First-principles data

When (110) cleavage with H occupying interstitial sites on the fracture plane in cubic GaAs (F-43m, No. 216) (cleavage between two atomic planes spaced 2.00 Å, exposing Ga and As on each face, electrically neutral cell, H areal density in the plane 8.8 atoms/nm² or 2 per primitive mesh) is calculated with DFT-r2SCAN (remark: the guests' form in the crystal is probably only metastable), the traction at a rigid opening displacement of 2.2 Å is 2.74 GPa.
We ran a collision-limit estimate on r²SCAN-D4//PBE0-D3(BJ) on the gas-phase reaction InH2Br → InHBr + H (remark: not checked against measurements) and found that its log10(k∞,max/s⁻¹) at 200 °C is -13.5, its log10(k∞,max/s⁻¹) at 300 °C is -8.2 and its log10(k∞,max/s⁻¹) at 400 °C is -4.5.
We ran DFT-r2SCAN on oxygen vacancy in amorphous In–Ga–Zn–O (In:Ga:Zn = 1:4:1) (average for O sites with 1 In, 1 Ga and 1 Zn nearest neighbors) (remark: a learned potential made the glass; not checked against measurements) and found that its E − ⟨E⟩ over O sites at q = +2 is -0.11 eV.
We ran transition-state theory on RPBE//r²SCAN+rVV10 on the etch step (*O)2SnF2 + HF(g) → (*O)SnF3···*OH (HF adding across the Sn-O back bond; once the site has reacted with 1 HF; Sn in place of the reacting Si atom; the site also has a dative bond to *OH) on α-cristobalite SiO2(101) with 4.9 single silanols per nm² (1.63 nm² cell) (remark: r2SCAN+rVV10 missed its lab check on barriers) and found that its decadic logarithm of the barrier-crossing frequency per vacant site in s⁻¹ from the gas at 1 Torr and 250 °C is 1.7, its decadic logarithm of the barrier-crossing frequency per vacant site in s⁻¹ from the gas at 1 Torr and 600 °C is 2.0 and its log₁₀[k(25 °C)/s⁻¹] for reaction from the adsorbed complex is 8.8.
When the gas-phase dissociative ionization e⁻ + MoO2MeCl → MoO2Me⁺ + Cl + 2 e⁻ is calculated with ωB97M-V//ωB97X-D3(BJ) (remark: not checked against measurements), the thermochemical reaction threshold ΔE(0 K) is 13.10 eV.
When the reaction SiH3* → SiH2* + H* (decomposition of an adsorbed fragment; the group's H moves to a surface Si atom that is bonded to its site, and its Si atom bonds to a surface Si atom that is bonded to its site) at neighbouring atoms of two dimers in one row (Si-SiH3 and Si-H) on Si(001)-(2×1), bare except at the reaction site (2.36 nm² slab cell) is calculated with HSE06-D3(BJ)//r²SCAN+rVV10 (remark: not checked against measurements; a state with two lone dangling bonds may have a lower, spin-polarized form), the reaction energy ΔE is -0.20 eV.
When dissociative ionization of gaseous N2O into NO + N⁺ + 2 e⁻ by electron impact (parent molecule: nitrous oxide) is calculated with PBE0-D3(BJ)//ωB97X-D3(BJ), the thermochemical reaction threshold ΔE(0 K) is 19.81 eV.
When the V_Si defect in tetragonal W5Si3 (I4/mcm, No. 140) (site of multiplicity 4 and symmetry 422) is calculated with DFT-r2SCAN, the relaxation volume in a 128-site supercell is -5.4 Å³.
When a C atom (bonded to 2 H, C and Al; C-C 1.54 Å, C-Al 1.95 Å) of intact adsorbed AlEt3 on bare amorphous InGaZnO4 (coverage 0.86 per nm²) is calculated with r²SCAN+rVV10 (remark: one small patch, and a learned potential made the glass; at best metastable, as a reacted form is lower), the bonded C–H distance is 1.10 Å and the vertical position with respect to the top non-H surface atom prior to adsorption is 1.0 Å.
We ran r²SCAN+rVV10//rev-vdW-DF2 on the reaction Al(C2H5)(Cp)* → Al(C2H5)* + (Cp)* on Al-terminated θ-CuAl2(001) (remark: this method puts whole depositions too far uphill; a bond is so stretched that an adsorbate may be little more than its pieces) and found that its reaction energy relative to isolated adsorbed species, without coadsorbate interactions is -0.19 eV.
We ran optB88-vdW//rev-vdW-DF2 on the reaction cyclo[CCCH2CH2CH(O)CH]* → CCH2CH2CH(O)CHC* on Ru(0001) (remark: the same calculation in rev-vdW-DF2 missed its lab check) and found that its energy barrier for the surface reaction from the adsorbed initial state is 0.36 eV.
We ran PBE0-D3(BJ)//ωB97X-D3(BJ) on the gas-phase dissociative ionization e⁻ + Hf(NMe2)(OH) → Hf(NMe2) + OH⁺ + 2 e⁻ (remark: not checked against measurements) and found that its thermochemical reaction threshold ΔE(0 K) is 18.44 eV.
We ran r²SCAN+rVV10//rev-vdW-DF2 on the reaction Mo(CH2CHCH2)Cp(CO)2* → Mo(CH2CHCH2)(CO)2* + (Cp)* on Mo(321) (remark: the same calculation in rev-vdW-DF2 missed its lab check; the barrier may be far too high, as the path may not begin at the reactant's lowest pose) and found that its energy barrier for the surface reaction from the adsorbed initial state is 1.09 eV and its transition-state energy referenced to the vapor-phase reactant is -5.27 eV.
We ran DFT-r2SCAN on tetragonal MoSi2 (I4/mmm, No. 139) (C11b crystal, shear plane (110), shear direction [1-11], cell otherwise free to relax) and found that its ΔV/V0 at shear strain γ = 1.4% is 0.0 %, its ΔV/V0 at shear strain γ = 3.5% is 0.1 %, its ΔV/V0 at shear strain γ = 7% is 0.3 %, its ΔV/V0 at shear strain γ = 10.5% is 0.7 %, its ΔV/V0 at shear strain γ = 14% is 1.2 % and its ΔV/V0 at shear strain γ = 17.5% is 1.8 %.
When the C_i defect in α-Al2O3 (charge +4, defect conc. 1E20 cm-3, w/o free-carrier scattering) is calculated with r²SCAN + T-matrix and Boltzmann transport (remark: this method missed its lab check on dopants that give free carriers; the defect's scattering is probably a little low), the lattice thermal conductivity perpendicular to the c axis at 300 K is 28.9 W/(m·K) and the phonon thermal conductivity parallel to the c-axis at T = 300 K is 29.4 W/(m·K).
We ran r²SCAN+rVV10 on H2 adsorbed on TiN(111) surface with a full O monolayer at bulk-continuation N sites, one in three O present as O-H (lateral cell area: 0.93 nm²) and found that its smallest adsorbate–substrate H–H separation is 2.23 Å and its net Bader charge of the adsorbed molecule is 0.00 e.